1. c-boron nitride, Li-for-B substitution: DD-RSH-CAM transition level above valence band (+1/0) 0.91 eV, transition level below conduction band (+1/0) 5.63 eV, transition level above valence band (0/-1) 1.44 eV, transition level below conduction band (0/-1) 5.10 eV, transition level above valence band (-1/-2) 2.17 eV, transition level below conduction band (-1/-2) 4.37 eV
2. hydroxylated m-HfO2(-111) with terminal and bridging OH coverages of 2.3 and 2.3 nm⁻², Si atom (bonded to 2 Cl, and to O of the surface) of intact adsorbed SiCl2, areal coverage of 0.76 per square nanometer: HSE06 ΔSCF on r2SCAN+rVV10 geometries (remark: its lab check passed, but had no case like this; at best metastable, as a reacted form is lower) core-level Si 2p3/2 binding energy (from the vacuum level of the adsorbate-free surface, calibrated to one measured line) 106.85 eV
3. platinum (space group Fm-3m, No. 225), Au_Pt at the 1/2⟨110⟩ edge dislocation, dislocation with b = 1/2⟨110⟩ lying along ⟨112⟩ in the (111) slip plane, defect–image distance 9.6 Å along the line: DFT-PBEsol distance from Au to its nearest atom (at the core) 2.69 Å, Löwdin charge of Au (at the core) 0.39 e, distance of its best site from the core's centre 1.4 Å, excess Voronoi volume of its best site in the clean core 8.3 %
4. GaAs(110), clean surface, gain peak (mostly the symmetric C-H stretch of CH3 bonded to Si) in the infrared difference spectrum (after less before, reacting groups only, field normal to the surface, 20 cm-1 line width) of the step SiMe3(NMe2) → SiMe3* + NMe2*, cell area 1.4 nm²: r2SCAN+rVV10 (remark: the product may have lower forms) harmonic wavenumber 3010 cm-1
5. rocksalt magnesium oxide, Na interstitial, q = +1, n_def = 1 × 10²⁰ cm⁻³, no scattering by free carriers: HSE06 (partly with r2SCAN force constants) + T-matrix and Boltzmann transport (remark: the same calculation in r2SCAN missed its lab check on dopants that give free carriers; the defect's scattering is probably a little low) mean phonon-defect scattering rate (2 THz) 1300 ns⁻¹, mean phonon-defect scattering rate (3 THz) 420 ns⁻¹, mean phonon-defect scattering rate (4 THz) 320 ns⁻¹, mean phonon-defect scattering rate (6 THz) 320 ns⁻¹, mean phonon-defect scattering rate (8 THz) 180 ns⁻¹, mean phonon-defect scattering rate (12 THz) 290 ns⁻¹
6. the aqueous oxidation of the Ge-Si bond of Ge(SiH3)(OH)2-SiH3 (a cluster model of SiGe) by H2O2, no further explicit waters, etchant at 1 mol/L, multistep oxidation: ωB97M-V/SMD//B3LYP-D4 (remark: this method missed its lab check; ωB97M-V's barriers for Ge and SiGe are far above those from measured etch rates) Gibbs energy barrier at 25 °C (largest rise from the reactants or any minimum reached first) 110.2 kJ/mol, log10 of the Eyring rate per bond in s⁻¹ (25 °C, 1 mol/L of etchant) -6.5, log10 of the second-order Eyring rate constant per bond in L mol⁻¹ s⁻¹ (25 °C, dilute limit) -6.5
7. ordered Hf0.5Zr0.5O2 (space group Pc, No. 7), N-for-O substitution neighboring a Sr-for-Hf substitution, polar orthorhombic phase, Hf and Zr in alternate (001) planes, charge +1, at a 3-fold site of O, C1 symmetry, local vibrational mode: the only one: HSE06 at r2SCAN's lattice (remark: its lab check passed, but had no case like this) harmonic wavenumber 972 cm-1
8. InAlP2 (P-4m2) with a substitutional Be concentration of 3.4×10²⁰/cm³ (3.12% of Al lattice sites), ordered alloy, neutral dopants in a periodic supercell, undoped r2SCAN lattice parameters, without SOC: LAK on r2SCAN geometries (remark: the same calculation in HSE06 missed its lab check) theoretical change in the band gap (undoped host with as many holes in jellium) 0.012 eV, optical effective mass (undoped host with as many holes in jellium) 0.637 m_e, unscreened plasma energy (undoped host with as many holes in jellium) 0.858 eV
9. amorphous In-Ga-Zn oxide (In:Ga:Zn = 2:1:3), In atom (bonded to 6 O; 3.57 Å from the defect) at interstitial H (charge -1; as a hydroxyl; nearest metals Zn at 2.5 Å, Zn at 2.6 Å, In at 2.8 Å, Ga at 3.0 Å and In at 3.2 Å): LAK on r2SCAN geometries (remark: such values missed their lab check, which had only other elements; a learned potential made the glass; it may ionize in a larger cell; metals trap two of the electrons, and in HSE06 such forms are almost never as stable as charge +1; includes a lasting rearrangement of the glass) quadrupole coupling C_Q of ¹¹⁵In -203 MHz
10. (100) facet of HfF4, ligand transfer F* + BCl3 → Cl* + BFCl2, which hands Cl to a top Hf atom (originally bonded to 6 F), 1.52 nm² surface cell: RPBE//r2SCAN+rVV10 (remark: r2SCAN+rVV10 missed its lab check on barriers) activation barrier (from the adsorbed state) 0.14 eV, reverse barrier (from the adsorbed products) 0.07 eV
11. clean Ir(111), ordered monolayer of the phosphonic acid C12H27O3P (R-PO(OH)2 → RPO3* + H2, R = dodecyl), 4.49 molecules per square nanometre, with 2 in the computational cell: rev-vdW-DF2 (remark: not checked against measurements) work function of the uncoated surface 5.78 eV
12. 1T-hafnium disulfide (space group P-3m1, No. 164), Ti-for-Hf substitution: r2SCAN+rVV10 with HSE06 band edges (remark: such peaks were too low in GaN; this method missed its lab check on levels) emission peak if radiative (hole capture at charge -1) 1.21 eV
13. wz-AlN:Mg,Hf with 8.33% Mg and 8.33% Hf as percentages of all cation sites, (0001) thin film, in-plane biaxial strain +2%, one Al40Mg4Hf4N48 quasirandom supercell, homogeneous ferroelectric switching along the path through the planar h-BN-like configuration: DFT (LDA) (remark: not checked against measurements) switching barrier 160.4 meV per formula unit, energy of the reversed state relative to the start, with the dopants left in place 1.4 meV per formula unit, spontaneous polarization (half the charge switched along c) 112.5 μC/cm²
14. amorphous InGaZnO4 surface model (OH coverage = 6.9 nm⁻²), band of the rock of SiH2 bonded to N and O (one mode per cell) at the reacting site before the step O-H* + O-SiH2(NEt2)* → (O)2SiH2* + HNEt2 (earlier: SiH2(NEt2)2 binds at O-H and loses NEt2 as HNEt2), cell area 1.2 nm²: r2SCAN+rVV10 (remark: one small patch, and a learned potential made the glass) share of the named motion in the band 56 %
15. third transition state in the aqueous cleavage of the Hf-O bond of Hf(OH)3-OHf(OH)3 (a cluster model of HfO2) by HO2⁻ (keeping its O-O bond), 3 further explicit waters, etchant at 1 mol/L, a path on which the metal first binds the new group; at this point: H transfer: ωB97M-V/SMD//B3LYP-D4 Hf-O Wiberg bond order (bond to the leaving group) 0.42, intrinsic atomic orbital charge on the central Hf 1.67 e, intrinsic atomic orbital charge on the leaving O -0.83 e
16. the reaction AlH(CH3)2* → AlH(CH3)* + CH3* on Al/Ni-terminated NiAl(110) precovered with 3.2 CH2CHCH2 per nm², 0.94 nm² cell: harmonic transition-state theory on RPBE//rev-vdW-DF2 (remark: the saddle has no imaginary mode on a rigid slab) log10 of the forward rate constant in s⁻¹ (200 °C) 7.9, log10 of the forward rate constant in s⁻¹ (300 °C) 8.8, log10 of the forward rate constant in s⁻¹ (400 °C) 9.4, log10 of the backward rate constant in s⁻¹ (300 °C, per site at unit coverages) 7.7, log10 of the reaction probability per collision from the gas (300 °C, if the layer doesn't block it) -6.9